## amorphous SiO2 with 4.1 OH per nm², tricarbonyl(trimethylenemethane)ruthenium adsorbed on a full inhibitor layer of CF3COOH (bound by CF3COOH + OH* → C2O2F3* + H2O; 3.4 per nm²), less one molecule per cell,, 1.45 nm² cell
optB88-vdW//r²SCAN+rVV10 results
remark: not checked against measurements; one patch of a glass that a learned potential made; the slab has a lower form
energy change on adsorption of the intact molecule (negative if bound): -0.80 eV